Calculated properties

PET-OMat-S+D3(BJ) (machine-learned potential) gives Cd$_{3}$Zn$_{3}$SSe$_{5}$ (P3m1, No. 156) a bulk elastic modulus of 56 GPa.
LDA predicts that ordered ScTe$_{0.5}$S$_{0.5}$ (P4/mmm, No. 123) has a bulk elastic modulus of 91 GPa.
PBEsol gives Ti$_{8}$Fe$_{3}$Ag (P4/mmm, No. 123) a bulk elastic modulus of 151 GPa.
PET-OMAD-S (machine-learned potential) gives ordered Hf$_{3}$Sn$_{0.5}$Si$_{0.5}$ (Pm$\bar{3}$, No. 200) (lattice parameters set to Hf$_{6}$WSi values) a bulk elastic modulus of 126 GPa.
r²SCAN gives MgTiCdGa (Pmmm, No. 47) (lattice parameters set to MgTiZnGa values) a bulk elastic modulus of 134 GPa.
PET-OMat-S (machine-learned potential) predicts that Mg$_{4}$GeTeSe$_{4}$ (I4/m, No. 87) has a bulk elastic modulus of 54 GPa.
SevenNet-0 (machine-learned potential) gives Mg$_{2}$CdZn$_{2}$O$_{5}$ (I$\bar{4}$m2, No. 119) a bulk elastic modulus of 115 GPa.
EAM (force field) predicts that PdAu$_{5}$Ag$_{4}$ (Cmmm, No. 65) has a bulk elastic modulus of 142 GPa.
r²SCAN gives Nb4W2RuCu (R-3m) a bulk elastic modulus of 224 GPa.
PBEsol gives SrLa2Te2F4 (I4/mmm) a bulk elastic modulus of 75 GPa.
PBEsol gives Hg$_{4}$ZnSeTe$_{4}$ (I$\bar{4}$m2, No. 119) a bulk elastic modulus of 45 GPa.
PBEsol predicts that Mo$_{6}$C$_{5}$ (C2/m, No. 12) (lattice parameters set to Nb$_{6}$C$_{5}$ values) has a bulk elastic modulus of 145 GPa.
r²SCAN gives RhCo$_{5}$ (P$\bar{6}$2m, No. 189) a bulk elastic modulus of 233 GPa.
MACE-MPA-0 (machine-learned potential) gives Ti$_{3}$W$_{5}$ (Im$\bar{3}$m, No. 229) a bulk elastic modulus of 202 GPa.
MACE-MPA-0 (machine-learned potential) gives Pb$_{3}$Cd$_{2}$Te$_{5}$ (R$\bar{3}$m, No. 166) a bulk elastic modulus of 41 GPa.
MACE-MPA-0 (machine-learned potential) predicts that Li2ScInS4 (P2221) has a bulk elastic modulus of 35 GPa.
PET-OMat-S (machine-learned potential) predicts that YFeC$_{2}$ (Cc, No. 9) has a bulk elastic modulus of 159 GPa.
PBEsol gives Ni$_{3}$In (I4/mmm, No. 139) a bulk elastic modulus of 178 GPa.
r²SCAN predicts that Cu2HgGeSeS2Te (Cm) has a bulk elastic modulus of 63 GPa.
MACE-MPA-0 (machine-learned potential) predicts that Ba$_{2}$ScAuO$_{6}$ (Fm$\bar{3}$m, No. 225) has a bulk elastic modulus of 134 GPa.
r²SCAN gives LaPt$_{2}$Zn$_{2}$ (P4/mmm, No. 123) a bulk elastic modulus of 120 GPa.
PET-OMat-S (machine-learned potential) predicts that CoRu$_{2}$Ni$_{2}$ (I4mm, No. 107) has a bulk elastic modulus of 209 GPa.
PET-OMAD-S+D3(BJ) (machine-learned potential) gives ordered Ga$_{0.5}$Al$_{0.5}$Sb (Pmm2, No. 25) a bulk elastic modulus of 55 GPa.
PBEsol gives BaCaCu$_{4}$O$_{6}$ (P2$_{1}$/m, No. 11) (lattice parameters set to CaPbCu$_{4}$O$_{6}$ values) (remark: doubtful: the k-mesh, or the interpolation on it, may be too coarse) a bulk elastic modulus of 69 GPa.